When a carbon dopant on a nitrogen site (site 3 of 4) in hafnium titanium nitride HfTi5N6 [No. 123] (1 of 24 replaced) is calculated with PBEsol, the density of states within about 0.4 eV of the Fermi level is 0.390 states/eV per atom.
We ran r²SCAN on a neutral lead interstitial in MgPb2S2Se [No. 139] (supercell size: 30 atoms, reference: pure elements) and found that its formation energy is 2.55 eV.
We ran PBEsol on the thallium iron bromide TlFeBr4 [No. 52] (remark: not the ground state) and found that its largest spin moment on one atom is 3.637 μB.
When a thin (100)-oriented layer of Fe-Ir-Pt compound FeIr2Pt (~8 Å thick, outermost Fe replaced by Co) is calculated with PBEsol, the density of states within about 0.2 eV of the Fermi level is 1.373 states/eV per atom, the spin polarisation near the Fermi level is -24.41 % and the largest spin moment on one atom is 2.816 μB.
When the (100) face of V-Pd-Au compound VPd5Au2 [No. 139] (thickness t = 3.9 Å) is calculated with HSE06, the density of states within about 0.2 eV of the Fermi level is 0.439 states/eV per atom.
We ran BEEF-vdW on a mercury dopant on a gallium site in Y-Ir-Ga compound Y5Ir2Ga [No. 69] (1 of 4 replaced) and found that its density of states within about 0.4 eV of the Fermi level is 0.944 states/eV per atom.
When a gold dopant on a magnesium site (site 1 of 2) in clinopyroxene magnesium metagermanate [No. 15] (1 of 8 replaced) is calculated with LDA, the net spin moment of the cell is 1 μB and the largest spin moment on one atom is 0.513 μB.
We ran r²SCAN on the (110) face of Mn-Ru-Ni-Al compound MnRuNiAl [No. 216] (thickness t = 6.2 Å) and found that its surface energy is 2.23 J/m2.
When the (101) face of Ti-Fe-Ir compound Ti3FeIr2 [No. 123] (thickness t = 14.0 Å) is calculated with r²SCAN, the work function is 3.70 eV.
We ran r²SCAN on a neutral Mo vacancy in ScMoB2 [Amm2] (28-atom cell) and found that its density of states within about 0.4 eV of the Fermi level is 0.472 states/eV per atom.
When the Zr-Ru-Zn compound Zr2RuZn [No. 123] is calculated with r²SCAN+D3(BJ)-ATM, the density of states within about 0.2 eV of the Fermi level is 0.396 states/eV per atom.
We ran MACE-MPA-0 (machine-learned potential) on a neutral titanium monovacancy (site 1 of 2) in niobium titanium carbide Nb2Ti3C5 [No. 166] (supercell size: 40 atoms, reference: pure elements) (remark: doubtful: the cell's symmetry or starting geometry may have kept it from a lower structure) and found that its formation energy is 6.98 eV.
When a B2 zirconium cobalt(110) slab (thickness t = 6.7 Å) is calculated with MVS (remark: not the ground state), the work function is 3.97 eV.
We ran HSE06 on the (110) surface of Ba3Ca [P4/mmm] (13.5 Å film) and found that its density of states within about 0.2 eV of the Fermi level is 1.198 states/eV per atom.
We ran LDA on a tin dopant on a sulfur site in 1T-vanadium(IV) sulfide [No. 164] (1 of 18 replaced) (remark: doubtful: it includes the strain energy of another functional's geometry) and found that its substitution energy is 2.38 eV.
When a ThCr2Si2-type BaRu2As2(101) slab (thickness t = 7.8 Å) is calculated with vdW-DF, the work function is 3.82 eV.